Simulation summary

Within DFT-r2SCAN, an In atom (bonded to 5 O; 3.29 Å from the defect) at an O vacancy holding one H (charge -1; as H on metal; the missing O was bonded to 1 In, 1 Ga and 1 Zn; nearest metals In at 1.8 Å, Zn at 1.9 Å, Ga at 2.1 Å, In at 2.7 Å and In at 3.5 Å) in InGaZnO4 in the amorphous phase (remark: such values missed their lab check, which had only other elements; a learned potential made the glass; it may ionize in a larger cell; metals trap two of the electrons, and in HSE06 such forms are almost never as stable as charge +1) is found to have a ¹¹⁵In C_Q of -172 MHz and a η_Q of 0.72.

beryllium-doped ZrO2 in the polar Pca2_1 phase, Be on 3.12% of cation sites with compensating V_O on 1.56% of O sites ((001) film at -2% biaxial strain, one quasi-random Zr31BeO63 cell) was studied in DFT (LDA) (remark: not checked against measurements), where its a equals 5.104 Å, its unit-cell dimension along the b axis equals 4.934 Å and its c-axis lattice parameter equals 5.101 Å.

Within HSE06-D3(BJ)//r²SCAN+rVV10, the etch step (*O)SnF3 + HCl(g) → *OH + SnClF3(g) (HCl breaking the last Sn-O back bond; once the site has reacted with 2 HF; Sn in place of the reacting Si atom; the site also has a dative bond to *OH) on α-cristobalite SiO2(101) with 4.9 single silanols per nm² (1.63 nm² cell) (remark: r2SCAN+rVV10 missed its lab check on barriers; the products lie above the transition state; the saddle covers only part of the step) is found to have a forward barrier from the adsorbed state of 0.85 eV, a TS energy relative to isolated reactants of 0.42 eV and an overall E_a (max. rise from any state to a later one, incl. desorption) of 1.00 eV.

SiCl4 adsorbed on hydroxylated monoclinic HfO2(-111), with 2.3 terminal OH and 2.3 bridging OH per nm² (coverage 0.76 per nm², intact) was studied in RPBE-D3//r²SCAN+rVV10 (remark: not checked against measurements; at best metastable, as a reacted form is lower in r2SCAN+rVV10), where its adsorption energy (negative if bound) equals -0.86 eV.

Within optB88-vdW//rev-vdW-DF2, CHCO(a) → CH(a) + CO(a) on the molybdenum (321) surface (remark: the same calculation in rev-vdW-DF2 missed its lab check; the saddle has no imaginary mode on a rigid slab) is found to have an activation energy from the adsorbed reactant of 0.77 eV.

Within DFT-r2SCAN, L12 Al3Zr(111) under a thin melt-quenched TiN layer (layer of 43 atoms per nm², mean of 2 samples, 116 Å² surface cell) (remark: a learned potential made the layer) is found to have a mean Al-N bond length between added atoms and substrate of 1.95 Å, a mean Al-Ti bond length between added atoms and substrate of 2.87 Å, a mean Zr-N bond length between added atoms and substrate of 2.29 Å and a mean Zr-Ti bond length between added atoms and substrate of 3.17 Å.

An O atom (of a hydroxyl; neighbours Zn at 1.98 Å (which has 5 O), Zn at 1.99 Å (4 O); H at 0.973 Å; 0.97 Å from the defect) at interstitial H (charge -1; as a hydroxyl; nearest metals Zn at 2.2 Å, Zn at 2.4 Å, Zn at 2.4 Å, Ga at 2.6 Å and In at 2.9 Å) in a-In–Ga–Zn–O with cation ratio In:Ga:Zn = 1:1:4 was studied in HSE06 on r²SCAN geometries (remark: such values missed their lab check; a learned potential made the glass; it may ionize in a larger cell; metals trap two of the electrons, and in HSE06 such forms are almost never as stable as charge +1), where its ¹⁷O C_Q equals -5.67 MHz and its η_Q equals 0.75.

Arsenic on the nitrogen site at the (10-10) inversion domain boundary (IDB*) in gallium mononitride (P6_3mc) (charge 0) was studied in PBEsol on r²SCAN geometries (remark: not checked against measurements), where its segregation energy at the site closest to the fault plane (negative = bound) equals 0.155 eV and its E_seg at the most stable site near the fault, negative for binding equals -0.023 eV.

GaCl3 adsorbed on bare NiAl(110) (coverage 1.08 per nm², intact) was studied in r²SCAN+rVV10 (remark: this method missed its lab check; counts from the monomer, though the vapour can be largely dimers; at best metastable, as a reacted form is lower in r2SCAN+rVV10), where its adsorption energy (negative if bound) equals -2.18 eV.

The reaction Ru(EtCp)2 → C14H17Ru* + H* (by C-H scission, with the H going to the surface's O; Ru(EtCp)2 = bis(ethylcyclopentadienyl)ruthenium) on Ru(0001), with a quarter layer of O in hcp hollows (2×2) (1.01 nm² cell) was studied in RPBE//r²SCAN+rVV10 (remark: r2SCAN+rVV10 missed its lab check on barriers; a higher saddle may lie on the way; the saddle covers only part of the step), where its E_TS relative to the separated reactants equals 1.43 eV.

AlAu (P2_1/m) (stoichiometric crystal, cell with β = 92°) was studied in PBEsol + transition-state theory with r²SCAN vibrations (remark: the same calculation in r2SCAN missed its lab check on diffusion in compounds; a lower path may exist), where its Arrhenius activation energy at 300 °C of the net-transport (not tracer) diffusivity of Au (across (001)) equals 2.25 eV, its log10 of the net-transport (not tracer) diffusivity of Au in cm²/s at 100 °C (across (001)) equals -31.0, its log10 of the net-transport (not tracer) diffusivity of Au in cm²/s at 300 °C (across (001)) equals -20.4 and its log10 of the net-transport (not tracer) diffusivity of Au in cm²/s at 400 °C (across (001)) equals -17.5.

gaseous GeH2F (name: fluorogermyl radical) was studied in ωB97M-V without VV10//ωB97X-D3(BJ) (remark: not checked against measurements), where its α_iso (static, electronic) equals 5.05 Å3.